First-principles data

At the DFT (PBEsol) level, rhombohedral ordered CSi1.5Ge2.5 (space group No. 160) (remark: without LO-TO splitting) shows a highest zone-center phonon frequency of 636 cm⁻¹.

According to DFT (r2SCAN), hexagonal WVSi2 (space group No. 187) has a density of states within about 0.2 eV of the Fermi level of 0.559 states/eV per atom, a mean Fermi velocity of 3.488 10⁵ m/s, a Drude plasma energy (mean over directions) of 4.318 eV, a Drude plasma energy (in the basal plane) of 4.287 eV, a Drude plasma energy (along c) of 4.378 eV and a resistivity times mean free path, ρλ (mean over directions) of 12.36 10⁻¹⁶ Ω m².